DD-RSH-CAM predicts that the Ge_B defect (site 2 of 2) in β-copper tetraborate (1 in 16) (remark: doubtful) has a computed largest eigenvalue gap in the neighborhood of the Fermi level of 4.512 eV.